| compound | space group | method | result |
|---|---|---|---|
| MgCu$_2$Au$_8$ | C2/m | r2SCAN | reflectance at 450 nm 50 %; reflectance at 550 nm 64 %; reflectance at 633 nm 77 %; reflectance at 650 nm 80 % |
| MgCoNi | Amm2 | r2SCAN | volume magnetization μ$_{0M}$ 0.59 T; spin polarization P at the Fermi energy -42 % |
| Rb$_2$MgHgF$_6$ | Fm$\bar{3}$m | r2SCAN | DOS effective mass m$_d$* of the conduction band 0.63 mₑ; conduction band effective density of states N$_c$ at 300 K 1.3e+19 cm⁻³; hole mass 6.2 mₑ; m*$_{DOS}$,h 21 mₑ; hole effective density of states (Nv) at 300 K 2.4e+21 cm⁻³; energy separation ΔE to the next valence band 0.00 eV |
| BaLaMg$_2$ | P4/mmm | r2SCAN | V/N 36.5 Å³ per atom |
| Sr$_2$Pd$_{15}$Au$_2$ | R$\bar{3}$m | r2SCAN | unscreened intraband plasma energy 2.89 eV; minimum unscreened plasma energy over polarizations 2.55 eV; energy of the lowest-lying plasmon 7.47 eV; −ε$_1$/ε$_2$ at 633 nm 0.49; solar absorptivity of the opaque material 35 %; visible light transmission (VLT) through a 10 nm film 29 % |
| BaMgSnSb2 | Cmc21 | r2SCAN+rVV10 | magnitude of e²qQ/h at the Mg site 2.76 MHz; frequency of the uppermost Mg NQR line 0.813 MHz; principal component of the electric field gradient at the tin site -8.43 ×10²¹ V/m²; EFG asymmetry parameter η at the Sn site 0.15 |
| Zr$_3$Pd$_2$Al$_7$ | R$\bar{3}$m | r2SCAN | mean ε2 over 800–2500 nm (interband only, no Drude term) 30 |
| Tl$_2$ScIO$_8$ | Cmmm | r2SCAN+SOC | spin-splitting energy ΔE (VB) 0.00 meV; valence-band linear Rashba/Dresselhaus spin-splitting coefficient 0.00 eV Å; CB spin splitting 0.00 meV; spin-splitting coefficient α$_{CB}$ 0.00 eV Å |
| LaAl$_3$ | Cmcm | r2SCAN | absorption cross section per unit volume of a small sphere in water from 400 to 700 nm 12 μm²/μm³; absorption cross section per unit volume of a small sphere in water from 700 to 1350 nm 3.9 μm²/μm³ |
| MgRh6B5 | C2/m | r2SCAN | V/N 11.9 Å³ per atom |
| TiTeSe$_4$ | C2/m | r2SCAN+rVV10 | elastic modulus c$_{11}$ 39.5 GPa; elastic modulus c$_{12}$ 10.2 GPa; elastic modulus c$_{13}$ 28.6 GPa; elastic modulus c$_{22}$ 110 GPa; elastic modulus c$_{23}$ 26.1 GPa; elastic modulus c$_{33}$ 80.8 GPa |
| TiTaN$_2$ | P4/mmm | r2SCAN | unscreened intraband plasma energy 9.60 eV; minimum unscreened plasma energy over polarizations 9.49 eV; energy of the lowest-lying plasmon 3.65 eV; width of the transparent region above the plasmon frequency 0.00 eV; −ε$_1$/ε$_2$ at 633 nm 4.9; solar absorptivity of the opaque material 12 % |
| Sc$_2$GeS$_4$ | Pnma | r2SCAN | energy separation ΔE to the next valence band 0.12 eV |
| PdGaSn | F$\bar{4}$3m | r2SCAN | elastic modulus c$_{11}$ 122 GPa; elastic modulus c$_{12}$ 83.0 GPa; elastic modulus c$_{44}$ 28.1 GPa |
| NiTc$_2$O$_8$ | P$\bar{3}$m1 | r2SCAN+U+rVV10 | DOS effective mass m$_d$* of the conduction band 9.6 mₑ; conduction band effective density of states N$_c$ at 300 K 7.4e+20 cm⁻³; spacing of the two lowest conduction bands in the spin channel of the CBM 0.00 eV; energy separation to the opposite-spin conduction band minimum 0.02 eV; hole mass 5.3 mₑ; m*$_{DOS}$,h 6.4 mₑ |
| Y5In6 | Immm | r2SCAN | ρλ product along the least favorable axis 36.3 ×10⁻¹⁶ Ω m² |
| TaRuAs | F$\bar{4}$3m | r2SCAN | DOS effective mass m$_d$* of the conduction band 0.69 mₑ; conduction band effective density of states N$_c$ at 300 K 1.5e+19 cm⁻³; E$_{CB2}$ − E$_{CB1}$ 1.22 eV; hole mass 0.65 mₑ; m*$_{DOS}$,h 2.6 mₑ; hole effective density of states (Nv) at 300 K 1.1e+20 cm⁻³ |
| C$_{12}$H$_{36}$Cl$_2$P$_4$W | I$\bar{4}$2m | r2SCAN+rVV10 | convex hull distance ΔE$_{hull}$ 48 meV per atom; cohesive energy (E$_{coh}$) 3.92 eV atom⁻¹; ρ$_{calc}$ 1.77 g cm⁻³; spin-orbit-corrected formation energy per atom -0.251 eV atom⁻¹ |
| Zr$_4$MnRu$_3$ | P4/mmm | r2SCAN | computed bandgap 0.00 eV |
| C$_{18}$H$_{12}$CuKN$_2$O$_2$ | P$\bar{1}$ | r2SCAN+rVV10 | V/N 10.1 Å³ per atom |
| Ni$_4$CuAl$_3$ | P4/mmm | r2SCAN | unscreened intraband plasma energy 5.94 eV; minimum unscreened plasma energy over polarizations 5.53 eV; energy of the lowest-lying plasmon 17.61 eV; −ε$_1$/ε$_2$ at 633 nm 0.50; solar absorptivity of the opaque material 37 %; visible light transmission (VLT) through a 10 nm film 37 % |
| Ti2VSi6 | C222 | r2SCAN | V/N 13.5 Å³ per atom |
| RbNa$_2$InBr$_4$ | P2/m | r2SCAN+rVV10 shifted to the HSE06 gap | zero-frequency electronic refractive index 1.86; high-frequency dielectric constant ε$_∞$ 3.47; refractive index at 589 nm 1.93; optical anisotropy Δn in the long-wavelength limit 0.041; birefringence value (Δn) at λ = 589 nm 0.044; Abbe number 17 |
| MoFePt$_4$ | C2/m | r2SCAN | density of states at the Fermi energy 0.54 per eV per atom |
| NaFeI$_4$ | I$\bar{4}$ | r2SCAN+U+rVV10 | total magnetic moment per atom 0.00 Bohr magnetons per atom |
| PrPdZn | P$\bar{6}$2m | r2SCAN | elastic modulus c$_{11}$ 113 GPa; elastic modulus c$_{12}$ 63.1 GPa; elastic modulus c$_{13}$ 73.6 GPa; elastic modulus c$_{33}$ 119 GPa; elastic modulus c$_{44}$ 35.1 GPa |
| NaSr2IO6 | P21/c | HSE06 | computed bandgap 4.73 eV |
| TlCuUS3 | Cmcm | r2SCAN | c-axis hole effective mass 4.8 mₑ; hole effective mass along the a axis 8.0 mₑ |
| C8H20N6NiS2 | P-1 | r2SCAN+rVV10 | incompressibility 16 GPa |
| CaLaPd$_5$Si$_2$ | P4/mmm | r2SCAN | occupation n_5d per La atom 2.2; occupied La 5d band centre relative to E$_F$ -3.16 eV; occupation n_4f per La atom 0.2; occupied La 4f band centre relative to E$_F$ -2.92 eV; occupation n_4d per Pd atom 9.3; occupied Pd 4d band centre relative to E$_F$ -3.48 eV |
| Na$_2$CuAuF$_8$ | P$\bar{1}$ | r2SCAN | formation enthalpy -2.00 eV atom⁻¹ |
| K$_3$PaF$_8$ | I4/mmm | r2SCAN | ratio of bulk to shear moduli (K/G) 1.94; longitudinal wave velocity 3.94 km/s; transverse elastic wave velocity v$_t$ 2.17 km/s; v$_m$ 2.42 km/s; θ$_D$ 280 K; minimum lattice thermal conductivity 0.69 W/(m K) |